Simulation summary

1. Mg$_3$ZnSe$_4$ (R$\bar{3}$m): PET-OMat-S (machine-learned potential) elastic stiffness c44 27.89 GPa, ν (Hill average) 0.284, polycrystalline longitudinal sound velocity 4.673 km/s, v$_t$ (polycrystal) 2.565 km/s, Debye temperature (elastic) 310.8 K
2. LiZnB$_2$ (P$\bar{6}$m2), under 6 GPa pressure: PBE+D3 calculated VBM–CBM gap 0.00 eV
3. La$_2$Se$_2$HI (Pmm2): PBE+D3(BJ) enthalpy of formation -1.66 eV atom⁻¹
4. Li$_2$BC$_2$ (I4/mmm): DFT (PBEsol) lowest ω$_{opt}$(Γ) (< 0 if imaginary) 228.7 cm⁻¹
5. GaSc5N6 (Amm2): r2SCAN meta-GGA calculated lowest direct bandgap 1.906 eV
6. Pb2ZrTiO6 (Pmm2), started as Pmm2: DFT (PBEsol) calculated VBM–CBM gap 2.26 eV
7. Zn5SSe3Te (Imm2): DFT (PBE) (remark: without LO-TO splitting) maximum zone-center phonon frequency (no LO-TO splitting) 277 cm⁻¹
8. MnFeNi (P3m1): r2SCAN meta-GGA electronic density of states near the Fermi level (within about 0.2 eV) 1.187 states/eV per atom, avg. Fermi velocity v$_F$ 2.941 10⁵ m/s
9. GeSi3 (P3m1), +0.8% uniaxial strain along [0001]: DFT (PBEsol) elastic strain energy 0.751 meV/atom, uniaxial stress (tension positive) 1.495 GPa
10. SnGe2SiO8 (Cmm2), +2% biaxial strain in the (001) plane, other dimensions held: MACE-MPA-0+D3(BJ) (machine-learned potential) elastic strain energy 10.57 meV/atom, average of the two in-plane principal stresses (tension taken as positive) 8.100 GPa
11. Nb3Au (Pm-3n), -3% uniaxial strain along [111]: PET-OMAD-S (machine-learned potential) elastic strain energy 5.032 meV/atom, uniaxial stress (tension positive) -3.040 GPa
12. AgIn (P4/mmm), +3% equibiaxial strain in (110), other strain components zero: SevenNet-l3i5 (machine-learned potential) (remark: doubtful: it relaxed to a cell whose proportions differ from the given one's by over 8%) elastic strain energy 11.87 meV/atom, average of the two in-plane principal stresses (tension taken as positive) 2.719 GPa
13. Li$_2$TaNbO$_6$ (Fm$\bar{3}$m), under 7.5 GPa pressure: DFT (PBEsol) (remark: doubtful) direction-averaged hole mass m$_h$ (harmonic mean) 1.585 mₑ
14. CaTiO$_3$ (Pm$\bar{3}$m), keeping the SrTiO$_3$ lattice: DFT (PBEsol) (remark: without LO-TO splitting) maximum zone-center phonon frequency (no LO-TO splitting) 537 cm⁻¹
15. C15 Laves phase BaPt$_2$: r2SCAN meta-GGA bulk modulus B 113 GPa
16. ZnY (Pm-3m), on the lattice of MgY: WC electronic density of states near the Fermi level (within about 0.2 eV) 1.126 states/eV per atom, avg. Fermi velocity v$_F$ 3.316 10⁵ m/s
17. Rb$_6$GaAlO$_6$ (Cm): HSE06@PBE calculated VBM–CBM gap 3.98 eV
18. Fe$_3$Ga$_3$N$_4$Cl$_4$ (Imm2): DFT (PBEsol) atomic volume 14.4 A^3/atom
19. Ga$_3$AlN$_4$ (R$\bar{3}$m): DFT (PBEsol) calculated density 6.652 g/cc, average nearest-neighbor distance ⟨d$_{NN}$⟩ 2.081 Å, a 2.954 Å, unit cell dimension c 28.96 Å, mean bond length between the Ga site and its 6 nearest neighbours 2.102 Å
20. In$_6$AlAs$_7$ (I$\bar{4}$m2), -4.5% uniaxial deformation along [110]: SevenNet-0 (machine-learned potential) atomic volume 28.3 A^3/atom
21. Li$_2$AuGa (F$\bar{4}$3m): PET-MAD-S 1.6 (machine-learned potential) bulk modulus B 65 GPa
22. Na2TaOsO6 (R-3): CHGNet 0.3.0 (machine-learned potential) lowest ω$_{opt}$(Γ) (< 0 if imaginary) 61.56 cm⁻¹
23. Hf$_2$Zr$_3$N$_5$ (R$\bar{3}$m), +1% uniaxial deformation along [010]: DFT-LDA electronic density of states near the Fermi level (within about 0.2 eV) 0.325 states/eV per atom
24. Cd$_2$ZnTe$_3$ (Imm2): r2SCAN meta-GGA enthalpy of formation -0.56 eV atom⁻¹